First-principles data

With HISS, we obtain for H interstitial near SiO₂ on both polar faces of Al₀.₂₅Ga₀.₇₅N (2.4 Å into the amorphous SiO2 from interface 1, the metal face, (0001), of Al0.25Ga0.75N against SiO2, bonded to 1 O at charge +1, bonded to 1 Al + 1 Si at charge -1) (remark: one site in one model; shallow levels aren't counted; its depth differs with its charge) a stable charge state at the VBM of Al₀.₂₅Ga₀.₇₅N of 1 e and a thermodynamically stable charge state at E_F = E_CBM in Al₀.₂₅Ga₀.₇₅N of -1 e.

Calculations on Si substituting for Ga near the Si₃N₄/Al₀.₂₅Ga₀.₇₅N interfaces on both polar faces (depth 3.2 Å in Al₀.₂₅Ga₀.₇₅N from interface 1 between metal-polar (0001) Al₀.₂₅Ga₀.₇₅N and Si₃N₄) with HSE06 (remark: one site in one model; shallow levels aren't counted) yield a stable charge state at the VBM of Al₀.₂₅Ga₀.₇₅N of 1 e and a thermodynamically stable charge state at E_F = E_CBM in Al₀.₂₅Ga₀.₇₅N of 0.00 e.

Calculations on N on O's site near the interface of Al2O3 on Al0.25Ga0.75N(0001) (1.1 Å into the amorphous Al2O3 from interface 2, the N face, (000-1), of Al0.25Ga0.75N against Al2O3, at a site bonded to 3 Al) with r2SCAN (remark: one site in one model; shallow levels aren't counted) yield a stable charge state at the VBM of Al₀.₂₅Ga₀.₇₅N of 1 e and a thermodynamically stable charge state at E_F = E_CBM in Al₀.₂₅Ga₀.₇₅N of -1 e.